DFT results

Formula, Case, Functional, Computed lowest direct band-gap energy E_dir [eV]
Sn2SeTe, "sheet, +2.4% biaxial strain in its plane", MS2, 0.800